Calculated properties

With r2SCAN meta-GGA, we obtain for Zr₂C (space group R3̄m) a shear modulus G of 64 GPa and a tensile modulus of 164 GPa.